According to hybrid DFT (HSE06), Os substituting for Ga in wurtzite GaN (charge 0, spin 1/2, about Cs symmetry, nucleus: Ga with 4 N at 1.94 to 1.97 Å, 3.32 Å from the atom with the most spin, mean of 2 alike) has a CQ(⁶⁹Ga) of 5.82 MHz, a nuclear quadrupole coupling asymmetry η of 0.14, an integrated spin magnetization in the atom's Voronoi volume of 0.004 electrons, a spin-up minus spin-down s occupation in the atom's PAW sphere of 0.002 electrons and a p-orbital spin population in the atom's PAW sphere of 0.002 electrons.
At the hybrid DFT (HSE06) level, Sr substituting for Ga in beta-Ga2O3 (space group C2/m, no. 12) (charge +1, spin 1, on the Ga site with 6 O at a mean 2.00 Å, about Cs symmetry, nucleus: Ga with 6 O at 1.93 to 2.07 Å, 2.07 Å from the atom with the most spin, mean of 2 alike) (remark: a lower, rearranged state exists) shows a CQ(⁶⁹Ga) of 15.0 MHz, a nuclear quadrupole coupling asymmetry η of 0.88, an integrated spin magnetization in the atom's Voronoi volume of -0.003 electrons, a spin-up minus spin-down s occupation in the atom's PAW sphere of -0.002 electrons, a p-orbital spin population in the atom's PAW sphere of -0.003 electrons and an integrated d spin density inside the atomic PAW sphere of 0.001 electrons.